Relaxed structures from a DFT study of interstitial Ge near the interface of HfO2/SiO2 on Si0.75Ge0.25(001) strained to Si

They can include metastable forms and reference structures, such as a clean host or a free molecule. Learned potentials proposed many of the starting structures, and made any amorphous part.

A periodic cell (Ge23H4Hf33O130Si100, charge -1, net moment 1 μB), relaxed in r2SCAN:
290
Lattice="10.8885 0 0 0 10.8885 0 1.0626 -0.3853 38.1647" pbc="T T T"
O 8.467 8.066 0.136
O 3.062 2.639 0.198
Si 9.582 9.254 0.241
Si 4.226 3.785 0.289
Si 2.118 7.083 0.299
Si 9.34 3.423 0.445
Si 7.315 6.965 0.444
Si 4.287 9.304 0.396
Si 2.022 1.425 0.54
Si 7.617 1.764 0.535
Si 0.4 8.156 1.532
Ge 8.514 5.323 1.637
Si 3.18 5.463 1.604
Si 8.606 -0.007 1.67
Ge 0.277 2.542 1.705
Si 5.842 2.734 1.693
Ge 5.76 8.094 1.763
Ge 3.169 10.781 1.839
Si 9.978 6.736 2.945
Ge 1.696 4.105 2.955
Si 4.548 1.335 3.105
Si 7.14 4.053 3.134
Si 4.446 6.705 3.148
Si 1.677 9.431 3.094
Ge 7.171 9.558 3.063
Si 9.915 1.203 3.191
Ge 3.076 2.687 4.394
Si 8.526 2.651 4.436
Si 0.351 5.419 4.411
Si 3.058 8.092 4.444
Ge 8.569 8.074 4.375
Si 5.817 -0.019 4.502
Si 5.819 5.405 4.511
Si 0.399 10.782 4.519
Si 1.727 1.316 5.838
Si 7.176 1.325 5.822
Si 4.425 4.046 5.804
Si 9.886 4.04 5.797
Si 1.702 6.746 5.789
Si 7.178 6.769 5.846
Si 9.896 9.441 5.813
Si 4.425 9.48 5.822
Ge 8.527 -0.065 7.18
Si 3.097 -0.015 7.19
Si 0.35 2.677 7.181
Ge 5.757 2.655 7.17
Ge 3.063 5.406 7.187
Si 8.545 5.412 7.178
Ge 0.324 8.061 7.193
Si 5.8 8.128 7.194
Si 4.424 1.314 8.607
Si 9.888 1.315 8.56
Si 1.682 4.043 8.572
Ge 7.129 4.072 8.56
Si 9.848 6.735 8.619
Si 4.452 6.761 8.571
Ge 1.698 9.506 8.561
Si 7.143 9.481 8.585
Si 0.283 -0.058 9.933
Si 5.815 -0.027 9.942
Si 3.078 2.731 9.919
Ge 8.482 2.639 9.958
Si 0.332 5.388 9.955
Si 5.757 5.413 9.963
Ge 3.09 8.117 9.97
Si 8.488 8.126 9.956
Si 1.679 1.339 11.156
Si 9.818 4.061 11.291
Si 1.674 6.752 11.336
Si 7.103 6.78 11.302
Si 4.492 9.515 11.298
Si 7.116 1.29 11.408
Si 4.428 4.06 11.375
Si 9.813 9.492 11.368
Ge 3.081 0.054 12.53
Ge 11.16 2.601 12.548
Ge 8.449 5.423 12.697
Si 3.084 5.481 12.708
Ge 5.785 8.14 12.749
Si 11.206 8.122 12.69
Si 8.444 -0.076 12.802
Si 5.771 2.675 12.773
Ge 1.656 4.026 13.886
Si 1.745 9.548 13.884
Si 4.393 1.291 14.105
Si 9.858 1.278 14.075
Si 9.842 6.8 14.093
Si 7.082 4.065 14.164
Si 4.324 6.88 14.186
Ge 7.125 9.477 14.346
Si 2.721 2.457 15.236
Si 11.012 5.16 15.243
Si 0.631 0.131 15.291
Si 8.798 2.932 15.328
Si 5.921 5.724 15.436
Si 3.345 8.733 15.376
Si 5.151 10.368 15.416
Si 8.329 7.792 15.616
O 1.662 1.318 15.754
O 9.916 4.047 15.829
O 7.15 6.699 15.91
H 0.891 5.763 16.355
O 3.097 3.273 16.594
O 8.23 2.174 16.67
O 11.251 10.201 16.7
H 5.411 -0.105 16.827
O 5.152 5.387 16.845
O 2.553 8.623 16.856
O 8.959 8.074 17.118
Si 1.332 9.331 17.683
O 6.506 3.549 18.041
Si 2.614 3.364 18.128
Si 7.884 2.708 18.153
O 10.058 5.898 18.16
O 1.092 3.963 18.266
Si 5.334 4.642 18.253
Si 9.83 7.491 18.357
O 11.274 8.221 18.394
O 9.242 3.458 18.678
O 2.689 1.894 18.773
O 3.851 4.208 18.789
Si 10.52 4.481 18.814
O 1.979 10.251 18.856
O 7.451 1.502 19.117
O 5.944 5.576 19.433
Si 2.049 0.748 19.691
O 9.032 7.743 19.782
O 11.423 1.262 20.035
O 6.623 10.095 20.142
Si 7.498 0.564 20.415
O 10.713 4.746 20.392
O 9.089 0.267 20.629
Si 6.33 5.205 20.959
O 2.886 0.579 21.059
Si 10.363 1.05 21.21
O 7.774 4.558 21.263
Si 9.163 8.01 21.376
Hf 5.937 8.825 21.464
O 5.216 4.185 21.591
O 6.308 6.682 21.655
O 7.023 1.241 21.796
O 3.187 5.787 21.826
O 10.301 8.997 21.773
O 9.99 2.438 22.048
Hf 9.671 4.488 21.977
O 4.079 8.264 22.031
O 9.283 6.604 22.238
O 7.802 8.576 22.18
O 2.779 3.171 22.321
Si 3.82 4.391 22.349
O 1.483 7.728 22.316
O 11.031 0.321 22.498
Si 2.949 7.218 22.526
O 5.35 10.3 22.731
Hf 3.074 1.074 22.961
O 11.225 4.848 23.309
Hf 11.525 9.273 23.294
Hf 7.516 6.662 23.466
O 2.531 9.983 23.462
Hf 6.512 0.892 23.684
O 4.839 1.999 23.727
O 1.525 1.862 23.915
O 3.769 4.623 24.01
O 6.393 5.048 23.974
Hf 10.369 1.582 24.111
O 8.788 4.905 24.103
O 8.34 2.026 24.155
O 3.283 7.237 24.204
O 5.814 7.657 24.173
Hf 1.771 3.872 24.347
Hf 4.38 9.229 24.279
O 11.394 7.873 24.823
O 10.546 -0.245 24.885
Hf 10.353 6.085 24.878
O 8.649 7.506 24.916
Hf 4.96 5.971 25.134
O 6.133 10.202 25.055
O 3.636 0.405 25.207
Hf 7.433 3.653 25.161
O 10.918 3.11 25.419
O 1.297 5.527 25.63
O 6.505 1.724 25.699
Hf 4.462 2.258 25.87
O 2.639 3.065 26.078
O 5.515 4.066 26.084
Hf 2.085 7.36 26.178
O 3.635 8.825 26.177
O 6.601 6.344 26.459
O 3.686 6.064 26.676
O 9.688 6.053 26.738
O 8.499 9.835 26.667
Hf 6.725 -0.172 26.92
Hf 8.205 7.654 26.911
Hf 10.426 10.464 26.944
O 1.352 0.823 26.982
O 1.202 9.172 27.012
Hf 2.922 10.531 27.041
O 7.913 3.83 27.053
O 9.821 1.497 27.208
Hf 0.852 2.765 27.33
O 4.593 0.961 27.508
O 6.381 8.885 27.7
Hf 6.41 4.984 28.023
O 9.896 8.026 28.123
O 1.869 6.96 28.237
O 10.304 3.975 28.325
O 7.158 1.206 28.359
Hf 8.781 2.569 28.533
O 2.141 3.849 28.501
O 4.795 3.74 28.587
Hf 3.293 5.516 28.68
O 7.921 6.27 28.664
Hf 9.854 5.925 28.874
O 5.144 6.438 29.013
O 2.659 9.813 29.005
O 10.529 10.391 29.02
Hf 11.636 8.577 29.126
Hf 5.477 1.961 29.354
O 0.843 1.916 29.484
O 7.171 3.54 29.537
Hf 5.672 8.393 29.534
O 5.31 10.551 29.819
O 3.614 1.58 30.068
O 10.946 7.018 30.248
O 9.195 1.982 30.422
Hf 2.233 3.029 30.393
O 7.308 8.368 30.496
O 2.815 5.13 30.57
Hf 10.804 0.553 30.724
O 9.38 4.809 30.745
Hf 3.51 10.425 30.663
O 4.246 8.501 30.972
O 11.71 9.426 31.034
O 5.692 2.636 31.393
Hf 7.755 3.323 31.537
O 1.799 0.952 31.836
O 11.728 3.758 31.767
Si 10.373 4.626 31.996
Si 7.57 8.472 32.088
O 9.748 0.075 32.342
O 3.338 3.419 32.33
O 6.927 5.003 32.307
Hf 11.01 7.949 32.293
O 2.21 7.247 32.389
O 9.01 7.866 32.374
O 7.323 9.985 32.58
O 7.676 1.718 32.697
Si 4.71 2.663 32.709
Hf 2.313 5.216 32.653
O 11.047 5.879 32.746
O 6.289 7.657 32.783
O 3.112 9.883 32.775
O 4.182 1.145 32.992
O 9.351 3.788 33.001
Si 8.321 0.294 33.054
O 4.529 5.989 33.078
Hf 3.874 7.989 33.072
Si 2.673 0.511 33.162
Si 6.167 6.041 33.243
O 5.419 3.294 34.041
O 11.059 8.77 34.092
O 2.035 0.634 34.608
O 2.301 5.245 34.597
O 8.398 0.194 34.682
Si 9.439 3.707 34.671
O 6.823 6.158 34.732
O 10.923 3.21 34.927
O 3.215 7.692 34.928
O 9.205 5.184 35.202
O 8.316 2.762 35.318
O 9.046 7.712 35.452
Si 10.621 8.21 35.541
O 6.164 1.357 35.638
O 3.685 2.337 35.617
Si 5.25 2.697 35.574
Si 8.179 6.348 35.623
Si 2.28 6.515 35.599
Si 7.788 1.269 35.716
O 11.624 6.968 35.844
Si 2.419 1.426 35.993
H 10.519 1.062 36.352
Ge 11.284 2.396 36.512
O 5.633 3.663 36.831
O 10.832 9.248 36.802
O 2.777 5.992 37.052
O 2.738 0.398 37.209
O 8.194 0.863 37.207
O 7.726 6.158 37.164
H 6.002 9.575 37.398
O 4.218 7.877 37.997

A periodic cell (Ge23H4Hf33O130Si100), relaxed in r2SCAN:
290
Lattice="10.8885 0 0 0 10.8885 0 1.0626 -0.3853 38.1647" pbc="T T T"
O 8.484 8.037 0.147
O 3.025 2.594 0.197
Si 9.586 9.237 0.22
Si 4.203 3.728 0.258
Si 2.163 7.105 0.278
Si 9.327 3.361 0.375
Si 7.323 6.938 0.429
Si 4.334 9.326 0.415
Si 1.967 1.392 0.534
Si 7.639 1.699 0.487
Si 0.412 8.137 1.509
Si 5.848 2.686 1.644
Ge 8.519 5.266 1.596
Si 3.185 5.437 1.571
Ge 0.26 2.547 1.701
Si 8.615 10.846 1.676
Ge 5.783 8.074 1.767
Ge 3.158 10.774 1.834
Ge 1.696 4.096 2.936
Si 9.974 6.704 2.907
Si 4.546 1.323 3.087
Si 7.133 4.021 3.097
Si 4.447 6.68 3.126
Si 1.675 9.409 3.081
Ge 7.178 9.536 3.067
Si 9.911 1.193 3.183
Si 8.514 2.636 4.434
Ge 3.079 2.683 4.38
Si 0.351 5.404 4.397
Si 3.057 8.069 4.434
Ge 8.581 8.051 4.363
Si 5.812 -0.037 4.493
Si 5.819 5.372 4.494
Si 0.398 10.767 4.514
Si 1.733 1.304 5.824
Si 7.17 1.304 5.817
Si 4.424 4.029 5.8
Si 9.886 4.024 5.784
Si 1.7 6.727 5.781
Si 7.182 6.745 5.826
Si 9.896 9.421 5.806
Si 4.425 9.457 5.811
Si 3.097 -0.036 7.188
Ge 5.757 2.638 7.172
Si 0.351 2.663 7.179
Ge 3.06 5.389 7.188
Si 8.545 5.39 7.178
Ge 0.327 8.046 7.194
Si 5.803 8.107 7.19
Ge 8.525 10.803 7.18
Si 4.422 1.297 8.606
Si 9.885 1.3 8.559
Si 1.682 4.027 8.573
Ge 7.129 4.053 8.562
Si 4.449 6.747 8.572
Si 9.846 6.72 8.617
Ge 1.697 9.489 8.561
Si 7.142 9.462 8.585
Si 0.283 -0.075 9.941
Si 3.074 2.714 9.929
Si 5.814 -0.045 9.951
Ge 8.48 2.626 9.967
Si 0.331 5.372 9.965
Si 5.758 5.395 9.971
Ge 3.087 8.106 9.977
Si 8.485 8.108 9.966
Si 1.677 1.323 11.166
Si 9.816 4.045 11.301
Si 1.673 6.739 11.342
Si 7.101 6.763 11.312
Si 4.487 9.502 11.308
Si 7.113 1.276 11.415
Si 4.426 4.044 11.382
Si 9.812 9.474 11.376
Ge 3.078 0.041 12.547
Ge 11.158 2.587 12.563
Ge 8.445 5.407 12.715
Si 3.081 5.466 12.72
Si 11.206 8.106 12.705
Si 8.44 -0.093 12.815
Si 5.77 2.661 12.789
Ge 5.783 8.127 12.761
Ge 1.653 4.013 13.896
Si 1.742 9.533 13.898
Si 4.391 1.278 14.123
Si 9.854 1.263 14.086
Si 9.84 6.787 14.107
Si 7.077 4.05 14.182
Si 4.321 6.867 14.196
Ge 7.119 9.463 14.359
Si 0.626 0.115 15.307
Si 2.717 2.447 15.253
Si 8.794 2.913 15.346
Si 11.013 5.148 15.261
Si 3.339 8.718 15.396
Si 5.149 10.355 15.438
Si 5.912 5.712 15.455
Si 8.326 7.78 15.633
O 1.659 1.304 15.753
O 9.914 4.032 15.826
O 7.147 6.685 15.908
H 0.897 5.75 16.367
O 3.085 3.274 16.599
O 8.231 2.152 16.68
O 11.247 10.184 16.707
H 5.412 -0.117 16.846
O 5.133 5.391 16.855
O 2.546 8.61 16.866
O 8.957 8.066 17.123
Si 1.326 9.318 17.703
O 6.507 3.555 18.006
Si 2.607 3.356 18.141
Si 7.876 2.703 18.162
O 10.051 5.885 18.15
O 1.086 3.957 18.27
Si 5.33 4.635 18.262
Si 9.823 7.476 18.37
O 11.268 8.204 18.4
O 9.237 3.45 18.676
O 2.684 1.878 18.762
O 3.849 4.194 18.794
Si 10.513 4.475 18.825
O 1.976 10.242 18.861
O 7.419 1.508 19.123
O 5.945 5.564 19.434
Si 2.045 0.742 19.699
O 9.019 7.729 19.783
O 11.42 1.26 20.029
O 6.615 10.089 20.138
Si 7.488 0.558 20.415
O 10.704 4.749 20.395
O 9.084 0.271 20.605
Si 6.326 5.201 20.967
O 2.884 0.575 21.061
Si 10.354 1.048 21.203
O 7.769 4.551 21.261
Si 9.154 8.007 21.379
Hf 5.929 8.826 21.47
O 5.21 4.181 21.592
O 6.305 6.681 21.653
O 7.022 1.232 21.799
O 3.181 5.783 21.823
O 10.298 8.995 21.756
O 9.981 2.436 22.039
Hf 9.662 4.486 21.987
O 4.072 8.26 22.024
O 9.275 6.602 22.24
O 7.797 8.577 22.181
O 2.773 3.167 22.319
Si 3.813 4.387 22.35
O 1.476 7.724 22.308
O 11.019 0.317 22.49
Si 2.942 7.215 22.522
O 5.334 10.305 22.728
Hf 3.07 1.071 22.966
O 11.218 4.846 23.308
Hf 11.516 9.268 23.286
Hf 7.509 6.664 23.47
O 2.52 9.979 23.459
Hf 6.504 0.892 23.686
O 4.833 2.003 23.727
O 1.516 1.858 23.912
O 3.761 4.621 24.01
O 6.387 5.047 23.974
Hf 10.36 1.58 24.104
O 8.781 4.901 24.1
O 8.331 2.028 24.153
O 3.275 7.236 24.2
O 5.806 7.657 24.169
Hf 1.763 3.869 24.347
Hf 4.371 9.229 24.278
O 11.385 7.868 24.817
O 10.533 -0.248 24.873
Hf 10.345 6.08 24.881
O 8.642 7.501 24.92
O 6.129 10.2 25.048
Hf 4.952 5.97 25.133
O 3.632 0.403 25.199
Hf 7.425 3.652 25.164
O 10.906 3.109 25.414
O 1.289 5.523 25.631
O 6.499 1.722 25.701
Hf 4.454 2.26 25.87
O 2.629 3.062 26.077
O 5.506 4.064 26.084
Hf 2.078 7.359 26.171
O 3.627 8.825 26.174
O 6.592 6.341 26.463
O 9.675 6.043 26.74
O 3.679 6.062 26.673
O 8.496 9.824 26.666
Hf 6.727 -0.174 26.911
Hf 8.198 7.645 26.914
Hf 10.42 10.465 26.93
O 1.34 0.822 26.97
O 1.191 9.168 27.004
Hf 2.913 10.532 27.034
O 7.897 3.826 27.059
O 9.806 1.495 27.201
Hf 0.839 2.764 27.325
O 4.577 0.964 27.507
O 6.365 8.891 27.694
Hf 6.397 4.981 28.029
O 9.886 8.008 28.131
O 1.864 6.96 28.232
O 10.288 3.969 28.331
O 7.145 1.197 28.36
Hf 8.765 2.563 28.53
O 2.124 3.855 28.496
O 4.783 3.74 28.593
Hf 3.286 5.515 28.672
O 7.91 6.258 28.67
Hf 9.841 5.916 28.879
O 5.131 6.448 29.013
O 2.654 9.814 28.996
O 10.521 10.381 29.003
Hf 11.63 8.568 29.113
Hf 5.463 1.947 29.355
O 0.83 1.916 29.467
O 7.155 3.526 29.548
Hf 5.653 8.406 29.521
O 5.286 10.564 29.826
O 3.59 1.583 30.071
O 10.942 7.009 30.25
O 9.185 1.973 30.422
Hf 2.214 3.033 30.384
O 7.294 8.366 30.475
O 2.807 5.131 30.567
Hf 10.789 0.546 30.696
Hf 3.477 10.437 30.664
O 9.363 4.799 30.764
O 4.235 8.519 30.974
O 11.718 9.42 31.014
O 5.685 2.587 31.405
Hf 7.749 3.299 31.543
O 1.752 0.955 31.831
O 11.721 3.764 31.767
Si 10.364 4.623 32.01
Si 7.56 8.458 32.065
O 9.732 0.015 32.295
O 3.332 3.419 32.328
O 6.908 4.968 32.318
Hf 11.003 7.947 32.27
O 2.205 7.243 32.371
O 9.001 7.859 32.359
Hf 2.308 5.219 32.637
O 7.296 9.967 32.568
O 7.691 1.696 32.71
Si 4.683 2.624 32.704
O 11.036 5.881 32.757
O 6.285 7.636 32.761
O 3.045 9.873 32.78
Si 8.322 0.258 33.023
O 4.114 1.122 32.993
O 9.359 3.77 33.025
Hf 3.876 7.997 33.029
O 4.52 5.987 33.082
Si 2.598 0.498 33.168
Si 6.157 6.028 33.235
O 5.402 3.218 34.049
O 11.055 8.761 34.081
O 8.45 0.137 34.648
O 1.911 0.645 34.603
O 2.312 5.292 34.588
Si 9.472 3.678 34.689
O 6.832 6.143 34.72
O 10.972 3.224 34.937
O 3.226 7.76 34.903
O 8.376 2.703 35.332
O 9.205 5.14 35.258
O 9.059 7.681 35.451
Si 10.622 8.209 35.527
O 3.726 2.133 35.626
Si 5.26 2.59 35.562
Si 8.179 6.325 35.616
Si 2.312 6.579 35.565
Si 7.852 1.206 35.686
O 6.23 1.293 35.655
O 11.654 6.998 35.87
Si 2.347 1.387 35.994
Ge 11.722 3.083 36.584
O 5.604 3.59 36.81
H 1.639 4.336 36.844
O 10.803 9.259 36.792
O 2.87 6.072 37.004
O 2.59 0.361 37.235
O 8.32 0.762 37.154
O 7.705 6.165 37.161
H 6.061 9.613 37.433
O 4.267 7.904 38.021

A periodic cell (Ge23H4Hf33O130Si100, charge +2), relaxed in HSE06:
290
Lattice="10.8885 0 0 0 10.8885 0 1.0626 -0.3853 38.1647" pbc="T T T"
O 2.802 2.826 0.161
Si 4.047 3.877 0.209
Si 2.083 7.133 0.236
O 8.371 8.102 0.192
Si 9.496 9.273 0.18
Si 1.622 1.729 0.313
Si 4.132 9.447 0.267
Si 7.202 7.008 0.377
Si 7.401 1.693 0.506
Si 9.043 3.455 0.5
Ge 10.88 5.263 1.055
Ge 2.856 0.066 1.549
Si 0.298 8.204 1.49
Si 8.518 0.014 1.648
Si 5.647 2.783 1.623
Si 3.105 5.545 1.619
Ge 5.596 8.192 1.633
Ge 0.069 2.65 1.805
Ge 8.239 5.389 1.761
Si 4.301 1.375 2.961
Ge 1.614 4.222 3.044
Si 9.834 6.859 3.002
Si 1.552 9.546 2.997
Ge 7.013 9.613 2.99
Si 4.343 6.827 3.125
Si 9.704 1.262 3.232
Si 6.905 4.041 3.178
Si 5.616 0.045 4.395
Ge 2.956 2.692 4.419
Si 2.926 8.214 4.391
Ge 8.363 8.178 4.402
Si 8.337 2.707 4.481
Si 0.21 5.524 4.461
Si 5.65 5.476 4.517
Si 0.261 10.841 4.486
Si 1.568 1.356 5.841
Si 6.965 1.358 5.788
Si 4.262 4.121 5.805
Si 9.736 4.101 5.798
Si 1.584 6.869 5.775
Si 9.755 9.517 5.798
Si 4.293 9.556 5.79
Si 7.029 6.811 5.856
Si 2.968 0.039 7.186
Ge 8.357 -0.003 7.157
Si 0.206 2.74 7.181
Ge 5.604 2.716 7.166
Ge 2.906 5.489 7.183
Si 8.412 5.469 7.192
Ge 11.074 8.142 7.194
Si 5.656 8.198 7.183
Si 9.734 1.373 8.542
Si 4.284 1.372 8.606
Si 1.543 4.106 8.564
Ge 6.997 4.119 8.558
Si 4.319 6.824 8.563
Si 9.72 6.797 8.618
Si 7.009 9.531 8.579
Ge 1.57 9.568 8.562
Si 5.689 0.028 9.94
Si 11.032 0.003 9.921
Si 2.944 2.797 9.915
Ge 8.352 2.695 9.965
Si 11.093 5.445 9.959
Si 5.63 5.471 9.957
Ge 2.963 8.176 9.973
Si 8.358 8.182 9.956
Si 1.548 1.397 11.137
Si 9.698 4.114 11.293
Si 1.556 6.804 11.334
Si 6.982 6.83 11.296
Si 4.376 9.564 11.298
Si 6.993 1.338 11.408
Si 4.306 4.115 11.366
Si 9.692 9.544 11.36
Ge 2.957 0.11 12.509
Ge 11.048 2.653 12.549
Si 2.976 5.537 12.705
Ge 8.328 5.475 12.699
Si 11.091 8.177 12.682
Si 8.329 -0.031 12.802
Si 5.653 2.729 12.766
Ge 5.682 8.19 12.757
Ge 1.558 4.074 13.876
Si 1.643 9.591 13.865
Si 4.282 1.329 14.081
Si 9.759 1.311 14.065
Si 9.738 6.85 14.078
Si 6.975 4.1 14.158
Si 4.233 6.911 14.188
Ge 7.03 9.519 14.357
Si 2.63 2.502 15.229
Si 10.91 5.208 15.227
Si 0.538 0.166 15.29
Si 8.697 2.96 15.316
Si 3.251 8.767 15.348
Si 5.047 10.414 15.398
Si 5.832 5.752 15.451
Si 8.25 7.828 15.633
O 1.556 1.371 15.7
O 9.803 4.096 15.756
O 7.059 6.746 15.854
H 0.789 5.811 16.332
O 8.159 2.187 16.641
O 3.041 3.306 16.565
O 11.187 10.232 16.682
H 5.291 -0.042 16.802
O 2.466 8.644 16.802
O 5.111 5.404 16.86
O 8.895 8.067 17.115
Si 1.27 9.357 17.67
O 6.459 3.538 18.013
Si 7.845 2.711 18.146
Si 2.574 3.38 18.116
O 10.035 5.907 18.138
O 1.055 3.98 18.215
Si 5.306 4.639 18.267
Si 9.786 7.491 18.36
O 11.215 8.244 18.356
O 9.21 3.474 18.61
O 2.658 1.899 18.719
O 3.816 4.212 18.769
Si 10.489 4.486 18.797
O 1.961 10.265 18.808
O 7.444 1.497 19.101
O 5.944 5.555 19.433
Si 2.051 0.753 19.665
O 9.01 7.733 19.781
O 11.435 1.254 20.025
O 6.652 10.068 20.11
Si 7.516 0.538 20.39
O 10.699 4.719 20.363
O 9.111 0.251 20.576
O 2.916 0.573 21.006
Si 6.367 5.179 20.955
Si 10.373 1.02 21.194
O 7.806 4.525 21.233
Si 9.183 7.978 21.38
Hf 5.982 8.791 21.438
O 5.259 4.155 21.579
O 6.357 6.651 21.65
O 7.057 1.201 21.777
O 3.233 5.755 21.818
O 10.343 8.94 21.756
O 10.016 2.403 22.036
Hf 9.692 4.453 21.978
O 4.143 8.223 22.041
O 9.302 6.566 22.223
O 7.833 8.549 22.185
O 2.834 3.144 22.315
Si 3.87 4.364 22.341
O 1.545 7.704 22.294
O 11.029 0.272 22.474
Si 3.002 7.183 22.521
O 5.402 10.252 22.718
Hf 3.119 1.033 22.918
O 11.26 4.8 23.294
Hf 0.687 9.232 23.271
O 2.582 9.958 23.428
Hf 7.556 6.625 23.472
Hf 6.563 0.842 23.665
O 4.874 1.93 23.717
O 1.569 1.817 23.866
O 3.825 4.591 23.997
O 6.452 4.999 23.979
Hf 10.42 1.539 24.085
O 8.389 1.98 24.148
O 8.837 4.856 24.091
O 3.33 7.201 24.194
O 5.862 7.596 24.199
Hf 1.827 3.826 24.317
Hf 4.43 9.183 24.265
O 11.445 7.824 24.804
Hf 10.409 6.028 24.867
O 8.709 7.431 24.928
O 10.627 10.611 24.877
O 6.202 10.147 25.035
Hf 5.022 5.909 25.138
O 3.694 0.329 25.216
Hf 7.485 3.6 25.162
O 10.985 3.059 25.401
O 1.356 5.478 25.601
O 6.556 1.669 25.672
Hf 4.518 2.187 25.844
O 2.693 3.004 26.039
O 5.569 4.002 26.091
Hf 2.137 7.311 26.149
O 3.69 8.768 26.168
O 6.68 6.262 26.482
O 3.735 6.019 26.661
O 9.768 5.986 26.748
O 8.598 9.757 26.661
Hf 6.819 -0.253 26.887
Hf 8.284 7.571 26.919
Hf 10.515 10.423 26.923
O 1.441 0.769 27.014
O 1.263 9.114 27.017
Hf 3.007 10.467 27.045
O 7.967 3.741 27.064
O 9.916 1.45 27.19
Hf 0.918 2.707 27.289
O 4.668 0.904 27.499
O 6.498 8.814 27.706
Hf 6.49 4.909 28.04
O 1.909 6.883 28.213
O 9.961 7.919 28.165
O 7.241 1.126 28.327
O 10.368 3.901 28.357
Hf 8.853 2.486 28.518
O 2.22 3.773 28.473
O 4.885 3.675 28.631
Hf 3.357 5.46 28.631
O 8.012 6.154 28.697
Hf 9.944 5.85 28.871
O 5.196 6.391 28.997
O 2.755 9.696 29.011
O 10.605 10.315 29.015
Hf 0.816 8.501 29.109
Hf 5.573 1.868 29.331
O 0.903 1.856 29.528
Hf 5.763 8.322 29.525
O 7.273 3.444 29.559
O 5.378 10.461 29.788
O 3.716 1.492 30.064
Hf 2.343 2.956 30.344
O 11.037 6.932 30.27
O 9.236 1.845 30.421
O 2.87 5.101 30.529
O 7.371 8.207 30.525
Hf 10.873 0.471 30.719
Hf 3.584 10.347 30.652
O 9.524 4.608 30.937
O 4.405 8.465 31.045
O 0.905 9.346 31.027
O 5.85 2.457 31.402
Hf 7.911 3.212 31.527
O 1.935 0.831 31.766
O 1.063 3.669 31.83
Si 10.579 4.469 32.133
Si 7.706 8.406 32.084
O 3.511 3.383 32.213
O 7.07 4.896 32.249
Hf 11.15 7.842 32.254
O 9.877 0.077 32.435
O 2.391 7.2 32.409
O 9.163 7.853 32.372
O 7.449 9.949 32.473
Hf 2.507 5.175 32.585
Si 4.822 2.583 32.656
O 7.823 1.709 32.827
O 11.231 5.794 32.773
O 6.507 7.578 32.908
O 3.222 9.831 32.855
Si 8.409 0.236 33.067
Si 2.739 0.459 33.139
O 4.237 1.127 33.086
O 4.733 5.941 33.108
Hf 4.062 7.945 33.07
Si 6.379 5.93 33.233
O 9.8 3.56 33.271
O 5.421 3.3 34.005
O 11.215 8.666 34.089
O 1.919 0.766 34.471
O 2.431 5.195 34.575
O 8.267 0.035 34.702
O 7.197 5.831 34.658
Si 9.991 3.403 34.902
O 3.425 7.628 34.964
O 11.515 2.87 35.299
O 9.286 7.428 35.439
O 3.491 2.508 35.542
O 8.825 2.458 35.487
Si 5.112 2.77 35.511
O 9.63 4.865 35.49
Si 10.781 8.104 35.508
Si 1.96 1.931 35.587
Si 8.494 6.032 35.604
Si 2.465 6.462 35.554
Si 7.807 1.208 35.691
O 6.202 1.556 35.68
O 11.856 6.977 35.952
O 5.444 3.755 36.789
O 10.806 9.196 36.769
O 2.923 5.902 37.042
O 1.865 1.238 37.067
O 7.867 5.98 37.12
O 8.081 0.71 37.217
H 5.876 9.665 37.263
H 10.625 3.522 37.357
O 4.084 7.979 37.931
